VPd (Pmma) / optPBE-vdW / average DOS within approximately ±0.2 eV of the Fermi level: 1.323 states/eV per atom / average Fermi velocity: 2.610 10⁵ m/s
cubic SrPd$_{4}$Ag (F$\bar{4}$3m) / WC / average DOS within approximately ±0.2 eV of the Fermi level: 0.661 states/eV per atom
rhombohedral PtNiSi$_{4}$ (R$\bar{3}$m) / WC / average DOS within approximately ±0.2 eV of the Fermi level: 0.316 states/eV per atom
tetragonal Ti$_{2}$AlRh (P4/mmm) / N12 / average DOS within approximately ±0.2 eV of the Fermi level: 1.086 states/eV per atom / average Fermi velocity: 3.190 10⁵ m/s / G$_{Hill}$: 36.92 GPa / Young's modulus (Voigt–Reuss–Hill average): 101.7 GPa / second-order elastic constant C$_{11}$: 149.1 GPa / second-order elastic constant C$_{12}$: 133.7 GPa
TaW3CN3 (Pmm2), on the lattice of VW3CN3 / r²SCAN-L / average DOS within approximately ±0.2 eV of the Fermi level: 0.367 states/eV per atom
monoclinic ordered YSi$_{0.75}$Ge$_{0.25}$ (Cm) / DFT-r2SCAN / average DOS within approximately ±0.2 eV of the Fermi level: 0.463 states/eV per atom
rhombohedral ordered Mg$_{0.4}$Hg$_{0.6}$S (R$\bar{3}$m) / OFR2 / average DOS within approximately ±0.2 eV of the Fermi level: 0.306 states/eV per atom
rhombohedral SrCuZnGa (R3m) / DFT-r2SCAN / average DOS within approximately ±0.2 eV of the Fermi level: 0.553 states/eV per atom / average Fermi velocity: 5.084 10⁵ m/s / directionally averaged bare plasma frequency: 5.189 eV / in-plane Drude plasma frequency: 5.919 eV / directionally averaged resistivity–mean free path product: 13.59 10⁻¹⁶ Ω m² / in-plane ρ$_{0}$ × λ (⊥ c): 10.82 10⁻¹⁶ Ω m²
rhombohedral Sc$_{2}$SbTe (R3m) / mBEEF / average DOS within approximately ±0.2 eV of the Fermi level: 0.666 states/eV per atom / average Fermi velocity: 2.970 10⁵ m/s
orthorhombic Zr$_{2}$PtPd (Cmmm), using the Ti$_{2}$PtPd cell parameters / optB88-vdW / average DOS within approximately ±0.2 eV of the Fermi level: 0.750 states/eV per atom / average Fermi velocity: 5.805 10⁵ m/s
tetragonal TiZn$_{2}$Si (P4/mmm) / DFT-r2SCAN / average DOS within approximately ±0.2 eV of the Fermi level: 0.275 states/eV per atom / average Fermi velocity: 6.611 10⁵ m/s / directionally averaged bare plasma frequency: 5.178 eV / in-plane Drude plasma frequency: 5.510 eV / Drude ħω_p (c-axis component): 4.439 eV / directionally averaged resistivity–mean free path product: 14.81 10⁻¹⁶ Ω m²
orthorhombic V$_{5}$Pb (Cmmm) / DFT-PBEsol / average DOS within approximately ±0.2 eV of the Fermi level: 0.918 states/eV per atom
NiSe (R-3m), on the lattice of NiTe / HSEsol / average DOS within approximately ±0.2 eV of the Fermi level: 0.591 states/eV per atom / average Fermi velocity: 4.808 10⁵ m/s
trigonal Fe$_{7}$Al$_{2}$ (P$\bar{3}$m1) / DFT-r2SCAN / average DOS within approximately ±0.2 eV of the Fermi level: 0.495 states/eV per atom / spin polarisation near the Fermi level: -40.35 % / maximum atom-resolved spin moment: 2.663 μB
tetragonal ZnRh$_{3}$ (I4/mmm) / DFT-r2SCAN / average DOS within approximately ±0.2 eV of the Fermi level: 0.679 states/eV per atom / average Fermi velocity: 3.564 10⁵ m/s / directionally averaged bare plasma frequency: 4.471 eV / in-plane Drude plasma frequency: 4.999 eV / Drude ħω_p (c-axis component): 3.160 eV / directionally averaged resistivity–mean free path product: 11.25 10⁻¹⁶ Ω m²
V2S3 (R-3c), at 4 GPa / GAM / average DOS within approximately ±0.2 eV of the Fermi level: 0.802 states/eV per atom
D022 NbAl3 (I4/mmm) / SCAN+rVV10 / average DOS within approximately ±0.2 eV of the Fermi level: 0.143 states/eV per atom
L12 VPd$_{3}$, +1.6% equibiaxial strain in (111) / WC (remark: not the ground state) / average DOS within approximately ±0.2 eV of the Fermi level: 1.228 states/eV per atom / average Fermi velocity: 2.133 10⁵ m/s / spin polarisation near the Fermi level: 87.73 % / maximum atom-resolved spin moment: 1.375 μB
VReS3Se (#156), on the lattice of WReS3Se / DFT-r2SCAN (remark: doubtful: the cells may be in different spin or electronic states, so their differences needn't come from the stated change) / average DOS within approximately ±0.2 eV of the Fermi level: 0.560 states/eV per atom
cubic Mn$_{2}$CoSn (F$\bar{4}$3m), +2% equibiaxial strain in (111) / AM05 / average DOS within approximately ±0.2 eV of the Fermi level: 1.214 states/eV per atom / average Fermi velocity: 2.226 10⁵ m/s
orthorhombic W$_{2}$VSi$_{2}$Ge (Cmmm), using the Ti$_{2}$VSi$_{2}$Ge cell parameters / r²SCAN+D3(BJ) / average DOS within approximately ±0.2 eV of the Fermi level: 0.616 states/eV per atom
orthorhombic Ta$_{5}$Au (Cmmm) / DFT-HSE06 / average DOS within approximately ±0.2 eV of the Fermi level: 0.674 states/eV per atom
orthorhombic CaLaNiCu (Amm2), [001] axis strained uniaxially by -4.5% / DFT-PBEsol / average DOS within approximately ±0.2 eV of the Fermi level: 0.737 states/eV per atom / average Fermi velocity: 3.517 10⁵ m/s / E$_{strained}$ − E$_{unstrained}$: 6.403 meV atom⁻¹ / axial stress under uniaxial loading (tensile positive): -2.061 GPa
CrB-type scandium monosilicide, at p = 5 GPa / DFT (LDA) / average DOS within approximately ±0.2 eV of the Fermi level: 0.506 states/eV per atom / average Fermi velocity: 4.357 10⁵ m/s
trigonal SrLaPt$_{2}$Zn$_{2}$ (P$\bar{3}$m1) / DFT-r2SCAN (remark: doubtful) / average DOS within approximately ±0.2 eV of the Fermi level: 0.582 states/eV per atom
tetragonal VSe$_{4}$ (P4/mcc) / SCAN / average DOS within approximately ±0.2 eV of the Fermi level: 0.309 states/eV per atom
marcasite-type ruthenium dinitride / LDA (VWN) / average DOS within approximately ±0.2 eV of the Fermi level: 0.429 states/eV per atom
cubic AgAu$_{4}$Sn (F$\bar{4}$3m) / TM / average DOS within approximately ±0.2 eV of the Fermi level: 0.532 states/eV per atom
tetragonal Au$_{2}$PdIn (I$\bar{4}$m2) / DFT-PBEsol / average DOS within approximately ±0.2 eV of the Fermi level: 0.388 states/eV per atom / G$_{Hill}$: 27.62 GPa / Young's modulus (Voigt–Reuss–Hill average): 78.21 GPa / second-order elastic constant C$_{11}$: 176.4 GPa / second-order elastic constant C$_{12}$: 147.2 GPa / second-order elastic constant C$_{13}$: 143.1 GPa
LaZnGa (Ima2), on the lattice of LaZnAl / DFT-r2SCAN / average DOS within approximately ±0.2 eV of the Fermi level: 0.356 states/eV per atom / directionally averaged bare plasma frequency: 2.156 eV / directionally averaged resistivity–mean free path product: 44.45 10⁻¹⁶ Ω m²
orthorhombic Ta$_{5}$Ru (Cmmm) / optB88-vdW / average DOS within approximately ±0.2 eV of the Fermi level: 0.805 states/eV per atom
full-Heusler ScPd$_{2}$Sn, under uniaxial strain of +3% in the [001] direction, other dimensions fixed / SCAN+rVV10 / average DOS within approximately ±0.2 eV of the Fermi level: 0.445 states/eV per atom / average Fermi velocity: 5.368 10⁵ m/s / E$_{strained}$ − E$_{unstrained}$: 7.037 meV atom⁻¹ / axial stress under uniaxial loading (tensile positive): 4.250 GPa